1. Ga4Al3P7 (space group I-4m2): N12 formation enthalpy -0.47 eV per atom
2. Ga2 S1 Te1 (space group C2/m): LDA (remark: doubtful: it includes the strain energy of another functional's geometry) formation enthalpy -0.48 eV per atom
3. O4 Si1 Zr1 (space group Pmn2$_1$): r²SCAN formation enthalpy -3.00 eV per atom [experiment: O4 Si1 Zr1 (phase not stated): formation enthalpy = -2022.1 kJ/mol, or -3.493 eV/atom (298 K)]
4. Ag1 In2 Ni1 (space group Imm2): r2SCAN+rVV10 formation enthalpy -0.06 eV per atom
5. Mg4Zn3O7 (space group I4/mmm): HSE formation enthalpy -2.20 eV per atom
6. Pb3SSeTe (space group C2/m): r²SCAN formation enthalpy -0.61 eV per atom
7. B4 W1 (space group Immm): HSE formation enthalpy -0.12 eV per atom
8. Sr3CaGe2O8 (space group Amm2): HSE formation enthalpy -2.53 eV per atom
9. Ir1 Mo3 Pt2 (space group P2/m): HSE (remark: doubtful: it includes the strain energy of another functional's geometry) formation enthalpy -0.38 eV per atom
10. Ag1 Ba1 Mg2 Zn1 (space group I4mm): r²SCAN formation enthalpy -0.18 eV per atom
11. Ga1 Se1 Zr1 (space group P4/nmm): MACE-MPA-0 (machine-learned potential) formation enthalpy -0.96 eV per atom
12. BaRh2B2 (space group I4/mmm): rev-vdW-DF2 (remark: doubtful: it includes the strain energy of another functional's geometry) formation enthalpy -0.47 eV per atom